Simulation summary

Formula & Space group & measured & Functional & Remark & E$_{form}$ [eV per atom] \\
\hline
MoPtS2Se2 & P-6m2 & - & rVV10 & - & -0.23 \\
ScInNb$_2$O$_8$ & P2 & - & PBEsol & - & -2.77 \\
Zr$_3$TeS$_3$Se$_2$ & Cm & - & rVV10 & - & -1.42 \\
Ba2MgAu & P3m1 & - & SG4 & doubtful: it includes the strain energy of another functional's geometry & -0.27 \\
Nb$_2$PtSi$_2$ & Immm & - & SCAN & - & -0.83 \\
PbHg$_4$Se$_2$Te$_3$ & I$\bar{4}$m2 & - & r2SCAN & - & -0.20 \\
BaAu$_4$Sb & F$\bar{4}$3m & - & optB88-vdW & - & -0.38 \\
BaSr$_2$CaPd & P4/mmm & - & MS-PBEl & - & -0.25 \\
Ag$_3$Cu & P6$_3$/mmc & - & LDA & - & 0.08 \\
In2B2AsSb3 & Pmm2 & - & r2SCAN & - & 0.28 \\
GaAl$_2$Sb$_3$ & Pmn2$_1$ & - & r2SCAN & - & -0.25 \\
Ti$_2$GeC & R3m & - & LAK & doubtful: it includes the strain energy of another functional's geometry & -0.75 \\
Cu$_2$CaSnSe$_3$S & Cm & - & r2SCAN & - & -0.78 \\
Tl3VSe4 & I-43m & - & PET-OMat-S (machine-learned potential) & - & -0.55 \\
Li$_9$NS$_3$ & Pm$\bar{3}$m & - & HSE06 & - & -1.12 \\
Li$_2$Te & P4/nmm & Li2Te (Fm-3m): formation enthalpy = -85 kcal/mol (298 K) & r2SCAN & - & -1.15 \\
CaMg2Se3 & Immm & - & r2SCAN & - & -1.72 \\
Al$_2$InGaN$_4$ & Amm2 & - & PBEsol & - & -0.85 \\
Sc2TeS & P63/mmc & - & PET-MAD-S 1.6 (machine-learned potential) & - & -1.77 \\
Mo$_3$Ru & P2/m & - & r2SCAN & - & 0.11 \\
Li2Nb2Se3S & P3m1 & - & r2SCAN & - & -1.31 \\
BiSbTe$_3$ & Cm & - & rVV10 & - & -0.15 \\
GaAl$_2$N$_2$P & Cm & - & r2SCAN & - & -0.90 \\
WRu$_2$Zn & Fm$\bar{3}$m & - & r2SCAN-L & - & -0.14 \\